Q: What does r2SCAN+rVV10 with HSE06 band edges give for TaRuSb(110)/Rb2P3(111)?
A: The hole barrier from TaRuSb into Rb2P3 is 0.71 eV and the electron barrier from Rb2P3 into TaRuSb is 0.60 eV.

Task: estimate the r2SCAN+rVV10 with HSE06 band edges result for NaCl(100)/Ge(100).
Answer: hole barrier from NaCl into Ge -4.45 eV and electron barrier from Ge into NaCl 1.57 eV

Q: What does r2SCAN+rVV10 with HSE06 band edges give for SrZrN2(10-14)/InNbO4(11-1)?
A: The hole barrier from SrZrN2 into InNbO4 is 2.46 eV and the electron barrier from InNbO4 into SrZrN2 is -1.26 eV.

Q: What does r2SCAN+rVV10 with HSE06 band edges give for Bi4Si3O12(110)/Y2O3(110)?
A: The hole barrier from Bi4Si3O12 into Y2O3 is -0.15 eV.

Task: estimate the r2SCAN+rVV10 result for CdGeAs2(101)/CdSnP2(101), coincidence cell 2 (remark: not checked against measurements).
Answer: hole barrier from CdGeAs2 into CdSnP2 0.35 eV and electron barrier from CdSnP2 into CdGeAs2 -0.36 eV

Q: What does DFT-HSE06 give for CuGaSe2(110)/AlGaAs2(112) [zincblende (110)], coincidence cell 2 (remark: not checked against measurements)?
A: The hole barrier from CuGaSe2 into AlGaAs2 is -0.06 eV and the electron barrier from AlGaAs2 into CuGaSe2 is -0.45 eV.

Q: What does r2SCAN+rVV10 with HSE06 band edges give for CdZnTe2(100) [zincblende (110)]/BiOF(001)?
A: The hole barrier from CdZnTe2 into BiOF is 2.76 eV.

Task: estimate the r2SCAN+rVV10 with dielectric-dependent hybrid r2SCAN band edges result for ZnGeAs2(100)/Si(100), coincidence cell 2 (remark: this method missed its lab check).
Answer: hole barrier from ZnGeAs2 into Si 0.30 eV and electron barrier from Si into ZnGeAs2 0.17 eV

Task: estimate the r2SCAN+rVV10 with HSE06 band edges result for FeSi(110)/HfPdSn(110).
Answer: hole barrier from FeSi into HfPdSn -0.21 eV and electron barrier from HfPdSn into FeSi 0.66 eV

Task: estimate the r2SCAN+rVV10 with HSE06 band edges result for C2/m CuNbO3(110) on P63/mmc InSe(0001).
Answer: hole barrier from CuNbO3 into InSe -0.66 eV and electron barrier from InSe into CuNbO3 0.46 eV

Task: estimate the r2SCAN+rVV10 with HSE06 band edges result for AgInSe2(101)/AgAlTe2(101), coincidence cell 2 (remark: not checked against measurements).
Answer: hole barrier from AgInSe2 into AgAlTe2 -0.33 eV and electron barrier from AgAlTe2 into AgInSe2 -1.41 eV

Task: estimate the DFT-HSE06 result for F-43m ZnS(110) on F-43m AlP(110).
Answer: hole barrier from ZnS into AlP -0.72 eV

Q: What does DFT-HSE06 give for ZnSiAs2(101)/ZnGeP2(101), coincidence cell 2 (remark: not checked against measurements)?
A: The hole barrier from ZnSiAs2 into ZnGeP2 is 0.29 eV and the electron barrier from ZnGeP2 into ZnSiAs2 is 0.12 eV.

Q: What does r2SCAN+rVV10 with HSE06 band edges give for RbNdSe2(10-14)/CdSnAs2(110) (remark: 4f levels left out)?
A: The hole barrier from RbNdSe2 into CdSnAs2 is -0.77 eV and the electron barrier from CdSnAs2 into RbNdSe2 is 1.54 eV.

Task: estimate the r2SCAN+rVV10 with HSE06 band edges result for Cu2CdGeTe4(001)/InGaSb2(001) [zincblende (100)].
Answer: hole barrier from Cu2CdGeTe4 into InGaSb2 -0.66 eV and electron barrier from InGaSb2 into Cu2CdGeTe4 -0.25 eV

Q: What does r2SCAN+rVV10 with HSE06 band edges give for Ba3MgNb2O9(10-12)/SrBi2Ta2O9(110)?
A: The hole barrier from Ba3MgNb2O9 into SrBi2Ta2O9 is 0.31 eV and the electron barrier from SrBi2Ta2O9 into Ba3MgNb2O9 is 0.83 eV.

Q: What does r2SCAN+rVV10 with HSE06 band edges give for I-42d SiO2(100) on I4/mmm Ba4As2O(001)?
A: The hole barrier from SiO2 into Ba4As2O is -4.80 eV and the electron barrier from Ba4As2O into SiO2 is 1.89 eV.

Q: What does DFT-HSE06 give for CdSnAs2(101)/AgGaTe2(101), coincidence cell 2 (remark: this method missed its lab check)?
A: The hole barrier from CdSnAs2 into AgGaTe2 is 0.29 eV and the electron barrier from AgGaTe2 into CdSnAs2 is -0.59 eV.

Q: What does r2SCAN+rVV10 with HSE06 band edges give for cubic CdSe(110)/As2Se3(010)?
A: The hole barrier from CdSe into As2Se3 is -0.08 eV and the electron barrier from As2Se3 into CdSe is -0.66 eV.

Q: What does r2SCAN+rVV10 with HSE06 band edges give for P-3m1 Ba3MgNb2O9(0001) on Fd-3m ZnGa2O4(111)?
A: The hole barrier from Ba3MgNb2O9 into ZnGa2O4 is -0.27 eV and the electron barrier from ZnGa2O4 into Ba3MgNb2O9 is -0.44 eV.

Q: What does r2SCAN+rVV10 with HSE06 band edges give for FeBO3(0001)/Sr2Si(010)?
A: The hole barrier from FeBO3 into Sr2Si is -2.39 eV and the electron barrier from Sr2Si into FeBO3 is 0.55 eV.

Task: estimate the r2SCAN+rVV10 with HSE06 band edges result for C2/c Nb2O5(100) on R-3m RbDyS2(10-14) (remark: 4f levels left out).
Answer: hole barrier from Nb2O5 into RbDyS2 -2.68 eV and electron barrier from RbDyS2 into Nb2O5 -1.71 eV

Q: What does r2SCAN+rVV10 with HSE06 band edges give for P21/m TiS3(001) on P42/nmc ZrO2(001)?
A: The hole barrier from TiS3 into ZrO2 is 2.97 eV and the electron barrier from ZrO2 into TiS3 is -1.63 eV.

Q: What does r2SCAN+rVV10 with HSE06 band edges give for Nd2O2Te(103)/AlInAs2(100) [zincblende (110)] (remark: 4f levels left out)?
A: The hole barrier from Nd2O2Te into AlInAs2 is -0.79 eV and the electron barrier from AlInAs2 into Nd2O2Te is -0.02 eV.

Q: What does r2SCAN+rVV10 with HSE06 band edges give for Rh2S3(100)/GaSb(100)?
A: The hole barrier from Rh2S3 into GaSb is -0.52 eV and the electron barrier from GaSb into Rh2S3 is 0.01 eV.

Q: What does r2SCAN+rVV10 with HSE06 band edges give for P63mc ZnO(0001)A on Fdd2 Ba3P4(110)?
A: The hole barrier from ZnO into Ba3P4 is -1.99 eV and the electron barrier from Ba3P4 into ZnO is -0.54 eV.

Q: What does r2SCAN+rVV10 with HSE06 band edges give for P4/nmm BaHfN2(001) on Fd-3m ZnGa2O4(100)?
A: The hole barrier from BaHfN2 into ZnGa2O4 is 3.37 eV and the electron barrier from ZnGa2O4 into BaHfN2 is 1.10 eV.

Q: What does r2SCAN+rVV10 with HSE06 band edges give for Pm-3m RbCaF3(100) on Ia-3 AgSbF6(100)?
A: The hole barrier from RbCaF3 into AgSbF6 is -1.12 eV and the electron barrier from AgSbF6 into RbCaF3 is 4.26 eV.

Q: What does r2SCAN+rVV10 with dielectric-dependent hybrid r2SCAN band edges give for cubic CdS(110)/AlInAs2(100) [zincblende (110)] (remark: not checked against measurements)?
A: The hole barrier from CdS into AlInAs2 is -1.57 eV and the electron barrier from AlInAs2 into CdS is -0.56 eV.

Q: What does r2SCAN+rVV10 with HSE06 band edges give for CdAs2O6(10-10)/Bi4Ge3O12(100)?
A: The hole barrier from CdAs2O6 into Bi4Ge3O12 is -1.29 eV.

Task: estimate the r2SCAN+rVV10 with HSE06 band edges result for Sc2O2S(0001)/TeO3(0001).
Answer: hole barrier from Sc2O2S into TeO3 1.84 eV and electron barrier from TeO3 into Sc2O2S 1.94 eV

Q: What does r2SCAN+rVV10 with HSE06 band edges give for CuInTe2(103)/AgGaTe2(103), coincidence cell 2 (remark: not checked against measurements)?
A: The hole barrier from CuInTe2 into AgGaTe2 is 0.17 eV and the electron barrier from AgGaTe2 into CuInTe2 is -0.06 eV.